First-principles data

CoCrAs2 (Pmn21), (100) surface, 5.2 Å film by r²SCAN → work function 4.52 eV
Au6CuIn2 (P42/mnm), (001)-oriented surface, 8.0 Å thick film by HISS → work function 4.53 eV
InAl4As3Sb2 (Cm), point defect V_{Sb}× (site 2 of 2), 30-atom cell, chemical potentials of the pure elements by MACE-MPA-0 (machine-learned potential) → formation energy 2.27 eV
Sm2CN2O2, (11-20) film, about 10 Å thick, with Y for the outermost Sm by PBEsol → mean distance to the nearest neighbour 1.777 Å, height between the outermost atoms 7.524 Å, distance from a replaced site to the nearest atom of the rest of the film 2.126 Å
Mn2FeC6N6 (P-31m), neutral N-on-C antisite, 30-atom cell, from the pure elements by HSE06 (remark: doubtful: it includes the strain energy of another functional's geometry) → formation energy 1.81 eV
Rh3NiZn4 (P4/mmm) by PET-OMat-S (machine-learned potential) → bulk modulus 162 GPa
K2TiRuO6 (Fm-3m), point defect V_{O}×, supercell size: 40 atoms by r²SCAN → density of states within about 0.4 eV of the Fermi level 0.457 states/eV per atom
NiSn2 (Fm-3m), point defect H_{i}×, supercell size: 24 atoms by rev-vdW-DF2 → density of states within about 0.4 eV of the Fermi level 0.385 states/eV per atom
cubic perovskite SrFeO3 (Pm-3m), point defect Ga_{Fe}, substitution level 1/7 by HSE06 → substitution energy -0.10 eV
YAu2In (P63/mmc), (10-10) surface, 12.2 Å film by HSE06 (remark: doubtful) → density of states within about 0.2 eV of the Fermi level 0.423 states/eV per atom
CrSb3S8 (R-3m), point defect F_{i}×, 24-atom cell, chemical potentials of the pure elements by TM (remark: doubtful: it includes the strain energy of another functional's geometry) → formation energy -1.15 eV
Sr3Ag2Ga7 (C2/m) by r²SCAN → lattice constant a 9.926 Å, lattice constant b 5.731 Å, lattice constant c 9.610 Å
TlSe-type InGaTe2, (100)-oriented surface, 8.3 Å thick film by r²SCAN → electron affinity 4.76 eV
HfTi2SiO8 (P2/m), point defect V_{O}× (next to 2 Hf and 1 Ti), supercell size: 48 atoms by AK13 → net spin moment of the cell 2.001 μB, largest spin moment on one atom 0.410 μB
L12 NbRu3, point defect Pb_{Ru}, substitution level 1/24 by r²SCAN → lattice constant a 3.894 Å, mean distance from the doped site to its 12 nearest neighbours 2.852 Å, change in volume per atom 1.774 %
MgCu2SiSe4 (I-42m) by RS-DDH → theoretical widest gap near the Fermi level 1.845 eV, theoretical gap between filled and empty levels 1.845 eV
CaCoGa4 (Pmma), point defect V_{Co}×, 24-atom cell, chemical potentials of the pure elements by r²SCAN → formation energy 0.98 eV
MgPt6Bi (P4/mmm), neutral Mg vacancy, 32-atom cell by HSEsol → density of states within about 0.4 eV of the Fermi level 0.460 states/eV per atom
Rb2VF2Cl4 (C2/m), (110) surface, 5.6 Å film by PBEsol+SOC (remark: doubtful: it includes the strain energy of another functional's geometry) → surface energy 0.07 J/m²
SrCaInN (Cmcm) by PET-MAD-S 1.6 (machine-learned potential) → bulk modulus 41 GPa
karelianite (V2O3) by AM05 (remark: doubtful: it includes the strain energy of another functional's geometry) → formation energy -2.30 eV per atom [expt.: formation enthalpy = -1229 kJ/mol (corundum)]
Mn2Ni4Au2N (I4/mmm) by HSE06 (remark: not the ground state) → theoretical band gap 0.00 eV
Au2AgAl (P4/mmm), point defect V_{Ag}×, supercell size: 32 atoms by HSE06 → density of states within about 0.4 eV of the Fermi level 0.248 states/eV per atom
Sr3ScTa2O9 (P-3m1), neutral Sc-on-Sr antisite (site 1 of 2), 30-atom cell, from the pure elements by PET-OMat-S (machine-learned potential) → formation energy 3.01 eV